First-principles data

Calculations on orthorhombic WRu₂Ir [Amm2] with r²SCAN yield a nearest-neighbour bond length d(W–Ru) of 2.68 Å, a nearest-neighbour bond length d(Ru–Ir) of 2.69 Å and a nearest-neighbour Ru–Ru distance of 2.69 Å.

With r²SCAN+rVV10, we obtain for trigonal RbLiZrBr₆ [P-31c] a nearest-neighbour bond length d(Zr–Br) of 2.63 Å, a nearest-neighbour bond length d(Li–Br) of 2.71 Å and a nearest-neighbour bond length d(Rb–Br) of 3.37 Å.

With r²SCAN+rVV10, we obtain for tetragonal Sr₂CaInO [P4/mmm] a nearest-neighbour bond length d(Ca–O) of 2.34 Å, a nearest-neighbour bond length d(Sr–O) of 2.64 Å and a nearest-neighbour bond length d(Sr–In) of 3.53 Å.

With r²SCAN+rVV10, we obtain for monoclinic Rb₃Dy₂ErS₆ [C2/m] a nearest-neighbour bond length d(Er–S) of 2.73 Å, a nearest-neighbour bond length d(Dy–S) of 2.76 Å and a nearest-neighbour bond length d(Rb–S) of 3.29 Å.

Calculations on hexagonal ScMgSn [P6₃/mmc] with r²SCAN yield a nearest-neighbour bond length d(Mg–Sn) of 2.79 Å and a nearest-neighbour bond length d(Sc–Mg) of 3.23 Å.

Calculations on monoclinic Zr₆B₂CS₃ [C2/m] with r²SCAN yield a nearest-neighbour bond length d(Zr–C) of 2.36 Å, a nearest-neighbour bond length d(Zr–B) of 2.37 Å and a nearest-neighbour bond length d(Zr–S) of 2.68 Å.

Calculations on monoclinic Rb₂PmTbO₄ [P2/m] with r²SCAN yield a nearest-neighbour bond length d(Tb–O) of 2.33 Å, a nearest-neighbour bond length d(Pm–O) of 2.38 Å and a nearest-neighbour bond length d(Rb–O) of 2.91 Å.

With r²SCAN, we obtain for hexagonal ZrCu₂Zn₃ [P6/mmm] a nearest-neighbour Zn–Zn distance of 2.47 Å, a nearest-neighbour bond length d(Cu–Zn) of 2.50 Å and a nearest-neighbour bond length d(Zr–Cu) of 2.86 Å.

With r²SCAN, we obtain for Zn4Be3Si3O12S [P-43n] a nearest-neighbour bond length d(Be–O) of 1.63 Å, a nearest-neighbour bond length d(Si–O) of 1.63 Å, a nearest-neighbour bond length d(Zn–O) of 1.97 Å and a nearest-neighbour bond length d(Zn–S) of 2.33 Å.

With r²SCAN+U+rVV10, we obtain for cubic Fr₂NaMoI₆ [Fm-3m] a nearest-neighbour bond length d(Mo–I) of 2.83 Å, a nearest-neighbour bond length d(Na–I) of 3.09 Å and a nearest-neighbour bond length d(Fr–I) of 4.19 Å.

With r²SCAN, we obtain for HfTaN [C2/m] a nearest-neighbour bond length d(Ta–N) of 2.19 Å and a nearest-neighbour bond length d(Hf–N) of 2.24 Å.

With r²SCAN+U, we obtain for monoclinic CuCr₂(P₂O₇)₂ [P2₁/c] a nearest-neighbour bond length d(P–O) of 1.48 Å, a nearest-neighbour bond length d(Cr–O) of 1.92 Å and a nearest-neighbour bond length d(Cu–O) of 1.92 Å.

Calculations on rhombohedral C₂₀H₂₄ [R-3] with r²SCAN+rVV10 yield a nearest-neighbour bond length d(C–H) of 1.08 Å.

Calculations on Ba2Pt4Zn3Sn [P-4m2] with r²SCAN yield a nearest-neighbour bond length d(Pt–Zn) of 2.59 Å, a nearest-neighbour bond length d(Pt–Sn) of 2.66 Å and a nearest-neighbour bond length d(Ba–Pt) of 3.37 Å.

With r²SCAN, we obtain for SiO2 [P6522] a nearest-neighbour bond length d(Si–O) of 1.60 Å.

With r²SCAN, we obtain for La3Au2Sn4 [C2/m] a nearest-neighbour bond length d(Au–Sn) of 2.70 Å, a nearest-neighbour bond length d(La–Au) of 3.21 Å and a nearest-neighbour bond length d(La–Sn) of 3.29 Å.

With r²SCAN, we obtain for orthorhombic La₄Ni₃Ga [Pmm2] a nearest-neighbour bond length d(Ni–Ga) of 2.60 Å, a nearest-neighbour Ni–Ni distance of 2.69 Å, a nearest-neighbour bond length d(La–Ni) of 2.88 Å and a nearest-neighbour bond length d(La–Ga) of 3.07 Å.

Calculations on Tb3Mn3Ga2Si [P-62m] with r²SCAN yield a nearest-neighbour bond length d(Mn–Si) of 2.64 Å, a nearest-neighbour bond length d(Mn–Ga) of 2.81 Å and a nearest-neighbour bond length d(Tb–Si) of 2.96 Å.

With r²SCAN, we obtain for rhombohedral LaAu₄Zn₂Al [R-3m] a nearest-neighbour bond length d(Au–Zn) of 2.63 Å, a nearest-neighbour bond length d(Au–Al) of 2.67 Å and a nearest-neighbour bond length d(La–Au) of 3.16 Å.

Calculations on monoclinic TaTe₃ [P2₁/m] with r²SCAN+rVV10 yield a nearest-neighbour bond length d(Ta–Te) of 2.82 Å.

With r²SCAN, we obtain for triclinic V₃W₆Mo [P-1] a nearest-neighbour bond length d(V–W) of 2.64 Å, a nearest-neighbour W–W distance of 2.66 Å and a nearest-neighbour bond length d(V–Mo) of 2.67 Å.

With r²SCAN, we obtain for rhombohedral Ag₆(AsF₆)F₆ [R-3] a nearest-neighbour bond length d(As–F) of 1.75 Å and a nearest-neighbour bond length d(Ag–F) of 2.19 Å.

With r²SCAN, we obtain for Co5Rh [C2/m] a nearest-neighbour Co–Co distance of 2.36 Å and a nearest-neighbour bond length d(Co–Rh) of 2.53 Å.

Calculations on C14 MgZn₂ with r²SCAN yield a nearest-neighbour Zn–Zn distance of 2.52 Å and a nearest-neighbour bond length d(Mg–Zn) of 3.01 Å.